First-principles data

crystal; symmetry; case; functional; remark; unpaired electron count at charge +2; unpaired electron count at charge +1; unpaired electron count at charge 0
ordered LiTa₀.₅Nb₀.₅O₃; R3, no. 146; V_O defect, Wyck. 9b, frac. coords. 0.05 0.34 0.78; r2SCAN with HSE06 band edges; further charges may be stable; 0.00; 1; 0.00